GeSiS2Se2 (C2), +0.5% uniaxial strain along [001] by LDA -> longest distance from Ge to its first shell of neighbours 2.356 Å, mean transverse strain -0.093 %
Ge3Si3N8 (Imm2), -1.5% uniaxial strain along [100] by GGA-PBE -> longest distance from Ge to its first shell of neighbours 2.022 Å, mean transverse strain 0.255 %
TiGeO4 (Pmmm), -2% uniaxial strain along [100] by GGA-PBE -> longest distance from Ge to its first shell of neighbours 2.011 Å, mean transverse strain 0.702 %
Sn3Si3C2Ge4 (Pmm2) by r²SCAN -> longest distance from Ge to its first shell of neighbours 2.579 Å